amorphous HfO2 on an amorphous InGaZnO4 substrate, O atom (bonded to 1 H at 0.96 Å, 1 Zn at 2.15 Å and 2 In at 2.24 to 2.35 Å; bonded to the added H; 4.9 Å into the amorphous InGaZnO4 from the interface) at a Ga vacancy with added 2 H (charge -1; 4.0 Å into the amorphous InGaZnO4 from the interface) in a stack / PBEsol ΔSCF on HSE06 geometries (remark: atoms' shifts narrowly missed their lab check; one small model of the interface; includes a wider rearrangement of the stack; the passivant doesn't stay bonded at the defect) / O 1s chemical shift relative to the same atom in the absence of the defect: 2.06 eV / contribution of initial-state effects to the oxygen 1s XPS shift compared with the same atom without the defect: 1.28 eV / contribution of final-state screening to the oxygen 1s XPS shift compared with the same atom without the defect: 0.78 eV
amorphous HfO2 on an amorphous InGa3Zn2O8 substrate, O atom (bonded to 1 H at 1.00 Å and 3 Ga at 1.97 to 2.20 Å; bonded to the added H; 3.2 Å into the amorphous InGa3Zn2O8 from the interface) at Ti on Ga's site with added H (charge +2; 2.7 Å into the amorphous InGa3Zn2O8 from the interface) in a stack / HSE06 ΔSCF (remark: atoms' shifts narrowly missed their lab check; one small model of the interface; includes a wider rearrangement of the stack) / O 1s chemical shift relative to the same atom in the absence of the defect: 1.18 eV
SiO2 on Si(111), O atom (bonded to 2 Si at 1.62 to 1.64 Å with an angle of 140°; 2.6 Å from the defect's centre; 5.1 Å into the amorphous SiO2 from the other interface) at an O vacancy (charge 0; 5.6 Å into the amorphous SiO2 from the interface) in a stack / HSE06 ΔSCF (remark: atoms' shifts narrowly missed their lab check; one small model of the interface) / O 1s chemical shift relative to the same atom in the absence of the defect: -0.33 eV
a-Ga-Zn-O (cation ratio Ga:Zn = 1:1), O atom (neighbours Ga at 1.83 Å (which has 4 O), Ga at 1.83 Å (4 O), Zn at 1.95 Å (4 O)), defect-free, melt-quenched sample 5 / r2SCAN ΔSCF (remark: not checked against measurements; a learned potential made the glass) / O 1s core-level shift (CLS) from the mean O binding energy in the pristine film: 0.22 eV
amorphous indium gallium zinc oxide with an atomic ratio of In:Ga:Zn = 2:3:1, O atom (neighbours Ga at 1.87 Å (which has 4 O), Ga at 1.88 Å (4 O), In at 2.09 Å (4 O); 3.1 Å from the defect) at an O vacancy holding one H (charge +1; as H on metal; the missing O was bonded to 2 In and 2 Ga; nearest metals Ga at 1.9 Å, Ga at 2.4 Å, In at 2.4 Å, In at 2.8 Å and In at 3.4 Å) / LAK ΔSCF on r2SCAN geometries (remark: not checked against measurements; a learned potential made the glass; without the cell's charged background, about 0.2 eV higher per unit of positive charge) / O 1s core-level shift (CLS) from the mean O binding energy in the pristine film: 0.47 eV
amorphous ZrO2 on an amorphous Al2O3 substrate, O atom (bonded to 2 Zr at 1.98 to 2.03 Å with an angle of 139°; 5.3 Å from the defect's centre; 5.2 Å into the amorphous ZrO2 from the other interface) at an O vacancy (charge +1; spin moment 1 μB; 1.8 Å into the amorphous ZrO2 from the interface) in a stack / PBEsol ΔSCF on HSE06 geometries (remark: atoms' shifts narrowly missed their lab check; one small model of the interface; the mean of any spin-split line) / O 1s chemical shift relative to the same atom in the absence of the defect: 0.13 eV
tetragonal SrTiO3 [I4/mcm], Cd_Ti center, charge -2, atom: O with 1 Ti at 1.81 Å, 1 Cd at 2.16 Å and 4 Sr at 2.51 to 3.11 Å, 2.2 Å from the defect / HSE06 ΔSCF on r2SCAN geometries (remark: such values missed their lab check) / O 1s core-level shift relative to the same site in the perfect crystal: -0.20 eV / O 1s core-level shift with respect to the site-averaged pristine bulk value: -0.20 eV
hydroxylated anatase TiO2(001) at a terminal OH coverage of 4.7 nm⁻², O atom (in C12H21O2Ti; bonded to C and Ti; accepting an H bond from O; one of 2 alike) of the adsorbed product of the step O-H* + Ti(C5Me5)(OMe)3 → O-Ti(C5Me5)(OMe)2* + MeOH, surface concentration Γ = 0.78 nm⁻² / HSE06 ΔSCF on r2SCAN+rVV10 geometries (remark: not checked against measurements; the real surface's full reconstruction is left out; the product may have lower forms) / core-level O 1s binding-energy shift (relative to O bonded to C and Ti in gaseous Ti(C5Me5)(OMe)3): 0.19 eV
amorphous Al2O3 film with TaN(001) top and bottom electrodes, O atom (bonded to 4 Al at 1.87 to 2.10 Å; 5.4 Å into the amorphous Al2O3 from the electrode's outer plane) in a stack / r2SCAN ΔSCF (remark: atoms' shifts narrowly missed their lab check; one small model of the interface; the stack has a lower, rebuilt form; the shift's zero is unsure by a few tenths of an eV) / O 1s BE shift (reference: mean peak position in amorphous Al2O3, 3–5.5 Å from the metal): -0.03 eV
amorphous indium gallium zinc oxide with an atomic ratio of In:Ga:Zn = 5:1:6, O atom (neighbours Ga at 1.90 Å (which has 4 O), Zn at 2.01 Å (4 O), In at 2.08 Å (5 O), Zn at 2.18 Å (5 O)), defect-free, melt-quenched sample 5 / HSE06 ΔSCF on r2SCAN geometries (remark: not checked against measurements; a learned potential made the glass) / O 1s core-level shift (CLS) from the mean O binding energy in the pristine film: 0.64 eV
amorphous Al2O3 on an amorphous InGaZnO4 substrate, O atom (bonded to 3 Al at 1.73 to 1.95 Å; 3.0 Å from the defect's centre; 3.1 Å into the amorphous Al2O3 from the interface) at an O vacancy with added Cl (charge +1; 2.1 Å into the amorphous Al2O3 from the interface) in a stack / PBEsol ΔSCF on HSE06 geometries (remark: atoms' shifts narrowly missed their lab check; one small model of the interface; includes a wider rearrangement of the stack) / O 1s chemical shift relative to the same atom in the absence of the defect: 0.66 eV / contribution of initial-state effects to the oxygen 1s XPS shift compared with the same atom without the defect: 0.67 eV / contribution of final-state screening to the oxygen 1s XPS shift compared with the same atom without the defect: -0.01 eV
amorphous Al2O3 on an amorphous InGa3Zn2O8 substrate, O atom (bonded to 1 H at 0.98 Å, 1 Ga at 1.85 Å and 1 Zn at 2.00 Å; bonded to the added H; 1.6 Å into the amorphous InGa3Zn2O8 from the interface) at a Ga vacancy with added H (charge 0; 1.5 Å into the amorphous InGa3Zn2O8 from the interface) in a stack / r2SCAN ΔSCF on HSE06 geometries (remark: atoms' shifts narrowly missed their lab check; one small model of the interface; includes a wider rearrangement of the stack; atoms move off their sites) / O 1s chemical shift relative to the same atom in the absence of the defect: 1.18 eV
bare monoclinic ZrO2(-111), O atom (bonded to O, and to 2 Zr of the surface) of intact adsorbed O3, coverage 0.75 per nm² / HSE06 ΔSCF on r2SCAN+rVV10 geometries (remark: not checked against measurements; less sure, as electrons probably drifted into a level that the hole pulls down) / O 1s binding energy minus that of O bonded to O in gaseous O3: -4.64 eV
amorphous Hf0.5Zr0.5O2 on an amorphous SiO2 substrate, O atom (bonded to 2 Si at 1.71 to 1.76 Å and 1 Zr at 2.16 Å; 1.5 Å from the defect's centre; 0.7 Å into the amorphous SiO2 from the interface) at an O vacancy (charge +2; 0.3 Å into the amorphous Hf0.5Zr0.5O2 from the interface) in a stack / r2SCAN ΔSCF on HSE06 geometries (remark: atoms' shifts narrowly missed their lab check; one small model of the interface; includes a wider rearrangement of the stack; atoms move off their sites) / O 1s chemical shift relative to the same atom in the absence of the defect: 3.36 eV
MgO [Fm-3m], Re on Mg's site, charge -1, atom: O with 5 Mg at 1.98 to 2.08 Å and 1 Re at 2.26 Å, 2.3 Å from the defect / HSE06 ΔSCF on r2SCAN geometries (remark: such values missed their lab check) / ΔBE(O 1s) vs. defect-free bulk: -0.54 eV
a-Ga-Zn-O (cation ratio Ga:Zn = 1:2), O atom (neighbours Ga at 1.87 Å (which has 4 O), Ga at 1.89 Å (4 O), Zn at 2.08 Å (4 O), Zn at 2.10 Å (4 O)), defect-free, melt-quenched sample 7 / r2SCAN ΔSCF (remark: not checked against measurements; a learned potential made the glass) / O 1s core-level shift (CLS) from the mean O binding energy in the pristine film: 0.90 eV